C14H10N6 (P-1)
functional: r2SCAN+rVV10
elastic stiffness C24: -4.0 GPa
elastic stiffness C25: -3.0 GPa
elastic stiffness C26: 5.0 GPa
elastic stiffness C34: 0.3 GPa
elastic stiffness C35: 0.3 GPa
elastic stiffness C36: 1.9 GPa

Ca2RuRhGe2 (P-4m2, No. 115)
functional: DFT-r2SCAN
shear modulus μ: 48.1 GPa
E-modulus: 119 GPa
Poisson's ratio ν: 0.24
mass per unit volume: 5.84 g cm⁻³
inverse volume compressibility: 73.3 GPa
elastic anisotropy (universal index): 0.73